DFT results

ordered YSb0.2As0.8 (Immm), lattice parameters set to Sc5SbAs4 values; SCAN; near-Fermi-level density of states (DOS, window half-width ≈ 0.2 eV) 0.117 states/eV per atom